PBEsol+U gives Sr2TiGeO6 (space group Fm-3m, #225) (lattice fixed to that of Sr2ZrGeO6) a calculated minimum direct band gap of 2.468 eV.
PBE gives CdZn5S4Se2 (space group P3m1, #156) a calculated minimum direct band gap of 1.282 eV.